Simulation summary

VMg$_7$ [Fm-3m] was studied in DFT (PBE) (remark: not the ground state), where its net magnetization equals 0.34 μB/atom. Within r2SCAN+D3(BJ), AlB$_2$N$_2$P [Cm] (-0.5% (001) biaxial strain) is found to have a distance from P to its farthest first-shell neighbor of 2.029 Å and a strain perpendicular to the (001) plane of 0.200 %. Within PBE+U, CoRb$_3$Cs$_3$O$_4$ [P6$_3$mc] is found to have a maximum local spin moment of 2.620 μ_B. PbMnHf [P-62c] was studied in DFT (PBE), where its net magnetization equals 0.71 μB/atom. Within TASK, K$_3$TeF [Pm-3m] is found to have an effective mass of electrons of 0.48 mₑ. spinel trisilicon tetranitride was studied in DFT (PBEsol), where its computed electronic band gap equals 3.21 eV. When Si3N4 (Fd-3m) is measured, the band gap is 5.05 eV (γ, spinel). ZrCoTlF$_7$ [Cmcm] was studied in r2SCAN meta-GGA, where its maximum local spin moment equals 2.770 μ_B. Si$_3$Ge$_2$Sn [Imm2] ((001) in-plane biaxial strain of +2.4%, no out-of-plane cell relaxation) was studied in PET-OMAD-S (machine-learned potential), where its E(ε) − E(0) equals 12.25 meV per atom and its mean in-plane stress (negative in compression) equals 3.365 GPa.